With GGA-PBEsol, we obtain for the Y₂Pt₂Sn (100) surface (space group P4/mbm, #127) (3.8 Å thick film) a surface energy of 1.49 J/m². Calculations on the Sc₂ZrIn (100) surface (space group I4/mmm, #139) (6.6 Å thick film) with r²SCAN yield a surface energy of 1.44 J/m². Calculations on the La₂Pd₂Au₃ (001) surface (space group C2/m, #12) (6.7 Å thick film) with r²SCAN yield a surface energy of 1.18 J/m². With PBEsol+D3, we obtain for the (100) surface of BaMgO2 (space group P4/nmm) (11.8 Å film) (remark: doubtful: it includes the strain energy of another functional's geometry) a surface energy of 1.15 J/m². Calculations on the ZrPd₂Al₅ (100) surface (space group I4/mmm, #139) (8.2 Å thick film) with EAM (force field) yield a surface energy of 1.14 J/m². Calculations on the ScZrN₂ (112̄0) surface (space group R3̄m, #166) (11.2 Å thick film) with HSE (remark: doubtful: it includes the strain energy of another functional's geometry) yield a surface energy of 3.00 J/m². With PET-OMAD-S (machine-learned potential), we obtain for the Pb₅S₄Te (010) surface (space group Immm, #71) (12.1 Å thick film) a surface energy of 0.14 J/m². Calculations on the MgCd₃SeTe₃ (112̄0) surface (space group P3m1, #156) (9.0 Å thick film) with HSE yield a surface energy of 0.22 J/m².